{"compound": "PtAgCu3", "space_group": "R3m", "method": "DFT-LDA", "electronic density of states near the Fermi level (within about 0.2 eV) [states/eV per atom]": 0.329}